Simulation summary

Mg2Pt3In in P-3m1; r2SCAN; mean interband ε2 from 800 to 2500 nm: 18
La2Au3InGa4 in P-4m2; r2SCAN; mean interband ε2 from 800 to 2500 nm: 26
ZrRuSn in P4/nmm; r2SCAN; mean interband ε2 from 800 to 2500 nm: 19
La4Pt5Au2 in P2/m; r2SCAN; mean interband ε2 from 800 to 2500 nm: 30
Y2CoZnC in P4/mmm; r2SCAN; mean interband ε2 from 800 to 2500 nm: 25
LaAuSe in P4/nmm; r2SCAN+rVV10; mean interband ε2 from 800 to 2500 nm: 19
Zr2CoZn in P4/mmm; r2SCAN; mean interband ε2 from 800 to 2500 nm: 34
LaAgGa3 in I-4m2; r2SCAN; mean interband ε2 from 800 to 2500 nm: 31
Sc2Nb2C3 in C2/m; r2SCAN; mean interband ε2 from 800 to 2500 nm: 24
NdRu4B4 in I4_1/acd; r2SCAN; mean interband ε2 from 800 to 2500 nm: 30
Sc2VGaC in P4/mmm; r2SCAN; mean interband ε2 from 800 to 2500 nm: 18
BaIn2Al in Cmcm; r2SCAN; mean interband ε2 from 800 to 2500 nm: 31
Ba2InAl7 in P-4m2; r2SCAN; mean interband ε2 from 800 to 2500 nm: 23
YCuGe2 in P2_1/m; r2SCAN; mean interband ε2 from 800 to 2500 nm: 38
Ta2Te in P4/nmm; r2SCAN+rVV10; mean interband ε2 from 800 to 2500 nm: 30
Ni3SiB in C2/m; r2SCAN; mean interband ε2 from 800 to 2500 nm: 33
TiWP2 in Imm2; r2SCAN; mean interband ε2 from 800 to 2500 nm: 27
LaPd6Si6 in Ibam; r2SCAN; mean interband ε2 from 800 to 2500 nm: 33
YAu4 in I4/m; r2SCAN; mean interband ε2 from 800 to 2500 nm: 29
PdPt4Ag in P4/mmm; r2SCAN; mean interband ε2 from 800 to 2500 nm: 65
Pd6CuZn2 in Fmmm; r2SCAN; mean interband ε2 from 800 to 2500 nm: 25
Sc2AuSi3 in Fmmm; r2SCAN; mean interband ε2 from 800 to 2500 nm: 27
Ca2PtAs2 in C2/m; r2SCAN; mean interband ε2 from 800 to 2500 nm: 12
MgAlB4 in Immm; r2SCAN; mean interband ε2 from 800 to 2500 nm: 11
Ba4Pt2Ag5 in P2/m; r2SCAN; mean interband ε2 from 800 to 2500 nm: 23
Ta4GeC2N in P-6m2; r2SCAN; mean interband ε2 from 800 to 2500 nm: 39
TiPdPt14 in P4/mmm; r2SCAN; mean interband ε2 from 800 to 2500 nm: 74
U2Co3Ge in P6_3/mmc; r2SCAN; mean interband ε2 from 800 to 2500 nm: 46
Rh4Pt3Cu in C2/m; r2SCAN; mean interband ε2 from 800 to 2500 nm: 113
Y2Co3P4 in P-4m2; r2SCAN; mean interband ε2 from 800 to 2500 nm: 27
Ni2InAl in P4/mmm; r2SCAN; mean interband ε2 from 800 to 2500 nm: 5.0
Ba2IrCuGa6 in R-3m; r2SCAN; mean interband ε2 from 800 to 2500 nm: 36